compound, symmetry, system, method, remark, result
Ru5Sc6, "Immm, orthorhombic", -, r2SCAN, -, crystallographic density Dx 6.613 g/cm³; average nearest-neighbor distance 2.719 Å; a 4.528 Å; length of lattice vector b 6.394 Å; unit-cell edge length c 13.44 Å; Ru–neighbour distance averaged over the 8 closest atoms 2.759 Å
As2SeSBr2, "Pm, monoclinic", -, rVV10, -, AsSBr–AsSeBr mixing energy (P21/m endmembers as reference) 2.021 meV atom⁻¹
NbLaBa2O6, "C2/m, monoclinic", "indium at the niobium position (In_Nb), 1 in every 4 substituted", vdW-DF-C09, doubtful: it includes the strain energy of another functional's geometry, energy of substitution 8.55 eV
AlPd5Sc2, "Pbam, orthorhombic", "neutral interstitial nitrogen atom (N_i), 32-site supercell", r2SCAN, -, maximum host-atom displacement 0.419 Å